Calculations on Zr2NbCN2 [I4mm] with r²SCAN yield a resistivity times mean free path, ρλ (along c) of 23.54 10⁻¹⁶ Ω m².

Calculations on trigonal intermetallic Pt₂Ga₃ [P-3m1, trigonal] (lattice fixed to that of Ni₂Ga₃) with GGA-PBEsol yield a resistivity times mean free path, ρλ (along c) of 24.40 10⁻¹⁶ Ω m².

Calculations on TiTaWC3 [I4mm] with r2SCAN+SOC yield a resistivity times mean free path, ρλ (along c) of 20.98 10⁻¹⁶ Ω m².

With GGA-PBEsol, we obtain for hexagonal close-packed Zn a resistivity times mean free path, ρλ (along c) of 8.278 10⁻¹⁶ Ω m².

Calculations on tetragonal intermetallic RuNi [P4/mmm, tetragonal] with r²SCAN yield a resistivity times mean free path, ρλ (along c) of 4.476 10⁻¹⁶ Ω m².

Calculations on hexagonal Ta₂MoN₃ (tantalum molybdenum nitride) [P-6m2, hexagonal] (lattice fixed to that of W₂MoN₃) with GGA-PBEsol yield a resistivity times mean free path, ρλ (along c) of 15.32 10⁻¹⁶ Ω m².

With GGA-PBEsol, we obtain for trigonal Nb₂TiC₃ (niobium titanium carbide) [P-3m1, trigonal] (lattice fixed to that of Hf₂TiC₃) a resistivity times mean free path, ρλ (along c) of 9.307 10⁻¹⁶ Ω m².

With PBE+D3, we obtain for Be [P63/mmc] (at 10 GPa) a resistivity times mean free path, ρλ (along c) of 24.48 10⁻¹⁶ Ω m².

With r²SCAN, we obtain for CaPd2Si2 [I4/mmm] a resistivity times mean free path, ρλ (along c) of 11.52 10⁻¹⁶ Ω m².

With r²SCAN, we obtain for TaNbMoC2 [R3m] a resistivity times mean free path, ρλ (along c) of 7.405 10⁻¹⁶ Ω m².

Calculations on 4H hexagonal Ag (initially P63/mmc) with r²SCAN yield a resistivity times mean free path, ρλ (along c) of 8.972 10⁻¹⁶ Ω m² and an energy relative to the fcc structure of 3.85 meV/atom.

With r²SCAN, we obtain for trigonal intermetallic AuPd₂InSn₂ [P-3m1, trigonal] a resistivity times mean free path, ρλ (along c) of 10.76 10⁻¹⁶ Ω m².